optB86b-vdW run on trigonal (SF₆)(SeF₆)₁₁ [P3̄, no. 147] finished: calculated band gap = 3.85 eV
r2SCAN meta-GGA run on monoclinic BaNi₂Sb₂ [C2/m, no. 12] finished: calculated band gap = 0.00 eV
HSE06 hybrid DFT run on monoclinic Ba₃RuO₆ [P2₁/c, no. 14] finished: calculated band gap = 1.36 eV
r2SCAN meta-GGA run on hexagonal CaZrNi₂As₂ [P6₃/mmc, no. 194] finished: calculated band gap = 0.00 eV
HSE06 hybrid DFT run on Ga2GeO5 [Cmcm] finished: calculated band gap = 4.55 eV
r2SCAN+rVV10 run on hexagonal YRh₃ [P6₃/mmc, no. 194] finished: calculated band gap = 0.00 eV [observed: band gap 0 eV (CeNi3 type, a metal, no gap)]
HSE06 hybrid DFT run on tetragonal CuZn₂AlS₄ [I4̄2m, no. 121] finished: calculated band gap = 3.14 eV
HSE06 hybrid DFT run on monoclinic HoInGe₂O₇ [C2, no. 5] (remark: 4f levels left out) finished: calculated band gap = 4.74 eV
optB86b-vdW run on rhombohedral Pb₃Bi₂Se₆ [R3̄m, no. 166] finished: calculated band gap = 0.38 eV
r2SCANh run on triclinic Sr₁₆Y₇Bi₈MnO₄₈ [P1̄, no. 2] finished: calculated band gap = 1.57 eV
r2SCAN meta-GGA run on monoclinic MnPdTe₄ [C2/m, no. 12] finished: calculated band gap = 0.00 eV
HSE06 hybrid DFT run on trigonal NaLi₂LaBi₂ [P3̄m1, no. 164] finished: calculated band gap = 0.45 eV
HSE06 hybrid DFT run on orthorhombic HoClF₂ [Pnma, no. 62] (remark: 4f levels left out) finished: calculated band gap = 6.84 eV
PBE0 run on orthorhombic MgIrO₄ [Cmmm, no. 65] finished: calculated band gap = 1.26 eV
r2SCAN meta-GGA run on monoclinic La₂HgO₄ [C2/m, no. 12] finished: calculated band gap = 2.81 eV
r2SCAN+U run on triclinic Sr₁₆CdCo₇Te₈O₄₈ [P1̄, no. 2] finished: calculated band gap = 2.47 eV